- otherwise unpassivated GaN(10-10) surface, reaction H2O(g) + CH3* → OH* + CH4(g) (exchange with a surface group; the molecule's H atom bonds to the surface group's C atom, and the rest of the molecule stays on the surface) at a surface Ga atom, co-adsorbed H on an adjacent N, slab supercell with 1.32 nm² surface area per side: RPBE//r2SCAN+rVV10 (remark: not checked against measurements) reaction energy (from the separated reactants to the separated products) -0.81 eV
- Si$_{0.5}$Ge$_{0.5}$(100) passivated with OH on the Si end and H on the Ge end of every dimer, switching sides from one dimer to the next in the row, C atom (in C2H6Al; bonded to 3 H and Al; one of 2 alike) of the adsorbed product of the step O-H* + AlMe3 → O-AlMe2* + CH4, coverage 0.82 × 10¹⁴ cm⁻²: r2SCAN ΔSCF on r2SCAN+rVV10 geometries (remark: its lab check passed, but had no case like this; one random arrangement of the alloy; the product may have lower forms) core-level C 1s binding energy (from the vacuum level of the adsorbate-free surface, calibrated to one measured line) 288.60 eV
- unmodified anatase TiO$_{2}$(101), reaction Ti* + 4 CH3COOH(g) → Ti vacancy holding 4 H + Ti(CH3COO)4(g) at a top Ti atom (originally bonded to 5 O), lateral cell area of 1.55 nm²: ωB97M-V//r2SCAN+rVV10 (remark: r2SCAN+rVV10 missed its lab check on which materials etch; the last uptake includes an O atom's return to its site) overall reaction energy per atom removed -0.94 eV
- tetragonal ordered In$_{0.5}$Al$_{0.5}$P (P-4m2, tetragonal), point defect N$_{\mathrm{P}}$: DD-RSH-CAM transition level above valence band (0/-1) 2.24 eV, transition level below conduction band (0/-1) 0.13 eV
- isolated Ti adatom on Co(0001) under 1.5% biaxial compressive strain: r2SCAN+rVV10 (remark: not checked against measurements) hopping diffusion barrier in the easiest direction 0.099 eV
- isolated Mn adatom on Cu(110) under 3% biaxial compressive strain: r2SCAN+rVV10 energy change on exchange with a surface atom 0.007 eV
- a Si dangling bond (backed by three C) near the interface of nitrided SiO2 on the polar faces of 4H-SiC, 0.7 Å into the 4H-SiC from interface 1, the Si face, (0001), of 4H-SiC against nitrided SiO2, total charge 0, reaction: Si-H + HCl → Si-Cl + H2: RPBE (remark: one path at one site in one model; the products have a lower arrangement; not checked against measurements) reverse barrier 1.09 eV, reaction energy (final less initial state) -0.12 eV
- amorphous InGaO_x (In/Ga = 1/2), O atom (bonded to 2 In and 1 Ga; 2.78 Å from the defect) at an O vacancy with one H 2.7 Å away (charge -1; as H on metal; the missing O was bonded to 1 In and 2 Ga; the metals nearest to the vacant site are Ga at 0.8 Å, In at 2.3 Å, Ga at 2.8 Å, Ga at 3.2 Å and Ga at 3.5 Å): HSE06 on r2SCAN geometries (remark: such values missed their lab check; a learned potential made the glass; metals trap two of the electrons, and in HSE06 such forms are almost never as stable as charge +1) quadrupole coupling C_Q of ¹⁷O 6.23 MHz
- substitutional S on the O site near the interface of amorphous HfO$_{2}$ on monolayer MoS$_{2}$, 1.4 Å from interface 2 in a-HfO$_{2}$, coordinated by 3 Hf: HISS (remark: one site in one model; includes a wider rearrangement of the stack; not converged with the cell's size; an unsure charge correction; its depth differs with its charge; the same calculation in HSE06 missed its lab check) transition level above valence band of monolayer MoS2 (+6/+4) 0.20 eV
- interstitial O at the coincidence interface of RuAl(110) with O-terminated α-quartz SiO2(0001), one solute atom per 1.26 nm², matched at 10:6 surface cells, rotated by 0°, SiO2 strained by 1.1% and -1%: PBEsol (remark: the same calculation in r2SCAN missed its lab check; an idealized interface, with no sites tried inside the SiO2; the partner has distorted; the interface was relaxed in a higher electronic state; the conductor would break within itself first; the fracture surfaces are metastable; the bare oxygen-rich face may have a lower form) Rice-Wang change in the work of separation per solute atom (negative if embrittling) (solute on the RuAl fracture surface) -0.81 eV
- clean Rh(111), Co atom (bonded to H and 4 C, and to 3 Rh of the surface) of intact adsorbed CoCp2, coverage 1.01 × 10¹⁴ cm⁻²: RPBE ΔSCF on r2SCAN+rVV10 geometries (remark: not checked against measurements; partly dissociated, with a bond stretched by over 18%; includes a rearrangement of the slab; about the mean of a spin-split line; less sure for a transition metal in a compound) core-level Co 2p3/2 binding-energy shift (relative to Co bonded to 7 C in gaseous CoCp(CO)2, after adding the adsorbate-free surface's work function) -3.66 eV
- bare Ti(0001), ordered monolayer of the amine C12H27N (R-NH2 → RNH2*, R = dodecyl): BEEF-vdW on rev-vdW-DF2 geometries (remark: this kind of calculation missed its lab check; r2SCAN+rVV10's magnetism here may be an artefact; at one density or more, without spin, though the layer may be magnetic) packing density with the lowest energy per molecule (out of 3.85, 4.49 and 5.39) 4.49 molecules/nm²
- dimer-reconstructed Si(100)-(2×1) surface with each dimer atom capped by one F, etch step (*Si)SiF3 + Cl(g) → *Si• + SiClF3(g) (Cl• breaking the last Si-Si back bond; once the site has reacted with 2 F2), lateral cell area of 1.18 nm²: HSE06-D3(BJ)//r2SCAN+rVV10 (remark: not checked against measurements; its electronic state is in doubt; without the halogen atom's spin-orbit coupling) reaction energy (from the separated reactants to the adsorbed products, before desorption) -2.79 eV
- cubic ordered AlSb$_{0.125}$As$_{0.875}$ (F-43m, cubic), point defect C$_{\mathrm{i}}$, ordered phase of the alloy: DD-RSH-CAM (remark: a charge may not be stable; a lower state may be missing; this method missed its lab check) lowest stable charge -2 e
- Sc/P co-doped tetragonal Hf$_{0.5}$Zr$_{0.5}$O$_{2}$ (P42/nmc) with 9.38% Sc and 9.38% P on the cation sites, zero stress, one Hf$_{13}$Zr$_{13}$Sc$_{3}$P$_{3}$O$_{64}$ special quasirandom structure (SQS): r2SCAN+rVV10 (remark: the tetragonal cell is distorted, and is tetragonal only on average) effective coordination number of P 4.0, mean bond length of P 1.561 Å, effective coordination number of O 2.8, mean bond length of O 2.012 Å
- gaseous AlH(NiPr2), name: (diisopropylamido)hydridoaluminium: G0W0@ωB97X-D3(BJ)//ωB97X-D3(BJ) (remark: not checked against measurements) binding energy of occupied level 19 (counted from the highest, with levels of like energy grouped) 19.8 eV, binding energy of occupied level 20 (counted from the highest, with levels of like energy grouped) 22.3 eV, binding energy of occupied level 21 (counted from the highest, with levels of like energy grouped) 23.1 eV, binding energy of occupied level 22 (counted from the highest, with levels of like energy grouped) 24.9 eV, binding energy of occupied level 23 (counted from the highest, with levels of like energy grouped) 27.4 eV
- gas-phase dissociative ionization e⁻ + AsH2(NMe2) → AsH2 + NMe2⁺ (rearranged) + 2 e⁻: PBE0-D3(BJ)//ωB97X-D3(BJ) (remark: not checked against measurements) thermochemical threshold energy at 0 K 8.06 eV
- an extra S atom in amorphous Ti35Al15N50, mean over cells: r2SCAN on a learned potential's geometries (remark: an unconverged hop may be higher; one hop may have a higher saddle; a learned potential made the glass) mean hop length along the easiest endless path 1.3 Å
- monoclinic ZrO2 (P21/c), Si on Zr's site next to Si on Zr's site, charge +1, spin 1/2, about C1 symmetry: r2SCAN on HSE06 geometries net spin on all the O atoms 1.02 electrons, net spin on all the Si atoms -0.01 electrons, net spin on all the Zr atoms -0.02 electrons
- 5-coordinated surface site of GaF$_{3}$ (01-12), reaction Ga* + 3 F* + 3 NH3(g) → Ga vacancy + Ga(NH2)3(g) + 3 HF(g) at a top Ga atom (originally bonded to 5 F), lateral cell area of 2.01 nm²: ωB97M-V//r2SCAN+rVV10 (remark: r2SCAN+rVV10 missed its lab check on which materials etch) overall reaction energy per atom removed 5.85 eV
- α-germanium, In$_{\mathrm{Ge}}$-F$_{\mathrm{i}}$ associate, lowest-energy structure taken separately for each charge: r2SCAN relaxation volume (charge 0) 25.9 Å³, slope of the formation energy with tensile biaxial strain in the (001) plane (charge 0, minimum over orientations) -153 meV/%, slope of the formation energy with tensile biaxial strain in the (001) plane (charge 0, maximum over orientations) -147 meV/%, slope of the formation energy with tensile strain under uniaxial stress along [110] (charge 0, minimum over orientations) -99 meV/%, slope of the formation energy with tensile strain under uniaxial stress along [110] (charge 0, maximum over orientations) -51 meV/%
- gaseous PO(OH)2, name: dihydroxooxophosphorus: binary-encounter-Bethe (BEB) theory on G0W0 levels//ωB97X-D3(BJ) (remark: not checked against measurements) total electron-impact ionization cross section at 70 eV 8.06 Å², total electron-impact ionization cross section at 100 eV 8.21 Å², total electron-impact ionization cross section at 200 eV 6.97 Å², total electron-impact ionization cross section at 500 eV 4.32 Å², total electron-impact ionization cross section at 1000 eV 2.67 Å²
- wurtzite ZnO (P63mc), Li on Zn's site next to S on O's site, charge 0, spin 1/2, about Cs symmetry, nucleus: O with 4 Zn at 1.95 to 1.99 Å, 3.34 Å from the atom with the most spin, mean of 2 alike: r2SCAN on HSE06 geometries (remark: this charge is never the stable one; in a test radical the isotropic part was over 25% off the all-electron value) isotropic ¹⁷O hyperfine coupling a -6.64 MHz, axial ¹⁷O hyperfine coupling b (A∥ = a + 2b) -6.92 MHz
- added Ni atom in a-GeS$_{2}$, mean over the most stable site of each cell: r2SCAN+rVV10 on r2SCAN geometries (remark: not checked against measurements; a learned potential made the glass; the guest binds to a flaw of the glass in some cells; charge or spin leaves the guest in some cells; inside a band) transition level above valence band (+2/+1) -0.13 eV
- O interstitial near the Al$_{2}$SiO$_{5}$/GaN(0001) interface, at 1.3 Å from interface 2 into amorphous Al$_{2}$SiO$_{5}$ (GaN (000-1), N face, against Al$_{2}$SiO$_{5}$), q = +2: bonded to 2 Al + 1 Si, q = -2: bonded to 3 Al: r2SCAN (remark: one site in one model; includes a wider rearrangement of the stack; the defect moves or rebonds away from this site; its depth differs with its charge; the same calculation in HSE06 missed its lab check) transition level above valence band of GaN (0/-2) 1.11 eV
- amorphous oxide with a metal composition of In:Ga:Zn = 1:3:6, O atom (bonded to 1 In and 3 Zn; 3.42 Å from the defect) at an O vacancy with one H 2.4 Å away (charge -1; as H on metal; the missing O was bonded to 2 In, 1 Ga and 1 Zn; the metals nearest to the vacant site are In at 1.7 Å, Ga at 1.9 Å, Zn at 2.3 Å, In at 2.6 Å and Zn at 3.4 Å): r2SCAN (remark: such values missed their lab check; a learned potential made the glass; it may ionize in a larger cell; metals trap two of the electrons, and in HSE06 such forms are almost never as stable as charge +1) quadrupole coupling C_Q of ¹⁷O -2.21 MHz, field-gradient asymmetry η 0.21
- amorphous InGaO_x (In/Ga = 2/1), O atom (neighbours In at 2.06 Å (which has 5 O), In at 2.11 Å (5 O), In at 2.15 Å (5 O)), defect-free, melt-quenched sample 6, broadened by 1 eV, energy scale aligned to the experimental peak of ZnO: LAK with a full core hole on r2SCAN geometries (remark: not checked against measurements; a learned potential made the glass) peak cross-section of the O K-edge absorption (1st of 2 peaks) 1.00 Mb, peak cross-section of the O K-edge absorption (2nd of 2 peaks) 0.58 Mb
- EtSH adsorbed on GaAs(100)-(2×2), ending in As dimers with one H each, molecular adsorption, coverage 0.78 nm⁻²: HSE06-D3//r2SCAN+rVV10 (remark: not checked against measurements) adsorption energy (negative if bound) -0.57 eV
- Al(acac)Cl2 adsorbed on Al/Cu-terminated η2-CuAl(001) (axes b < c < a), acac: acetylacetonate: optB88-vdW//rev-vdW-DF2 (remark: the same calculation in rev-vdW-DF2 missed its lab check) adsorption energy (negative if bound) -2.60 eV, formation energy (against Al(s), CH4(g), H2O(g), HCl(g) and H2(g)) -1.93 eV
- F/AlN(0001) at θ = 0.75 F per surface Al, surface Al atom (bonded to F and 3 N; 1.8 Å below the adsorbate-free surface's top heavy atom; Al-F 1.66 Å, Al-N 1.87 to 1.90 Å; one of 2 alike) beside intact adsorbed AlCl3, coverage 1.00 × 10¹⁴ cm⁻²: r2SCAN ΔSCF on r2SCAN+rVV10 geometries (remark: its lab check passed, but had no case like this; the slab has an unscreened polarization field; partly dissociated, with a bond stretched by over 18%; the slab's own field lowers the top's lines by roughly 0.55 eV against the substrate's; at best metastable, as a reacted form is lower; a bond of the surface opens) core-level Al 2p3/2 binding-energy shift (relative to the substrate's own line) -0.48 eV, initial-state part of the Al 2p3/2 shift (relative to the substrate's own line) -0.88 eV
- cubic ordered Mg$_{0.75}$Cd$_{0.25}$Te (P-43m, cubic), point defect Pt$_{\mathrm{Mg}}$, ordered phase of the alloy: HSE06 (remark: spin-orbit coupling matters here, and is left out; less sure for a partly filled d or f shell; a charge may not be stable; the host's gap may be too narrow) transition level above valence band (-1/-2) 2.52 eV, transition level below conduction band (-1/-2) 0.23 eV
- cubic Ni$_{3}$Si (trinickel silicide) (Pm-3m, cubic), Ir$_{\mathrm{i}}$ diffusion: r2SCAN Bader charge of Ir (in the lowest state) -0.86 e, magnetic moment of Ir (in the lowest state) 0.06 μB, relaxation volume (in the lowest state) 23.5 Å³, shortest Ir-Si distance (in the lowest state) 2.51 Å, shortest Ir-Ni distance (in the lowest state) 2.54 Å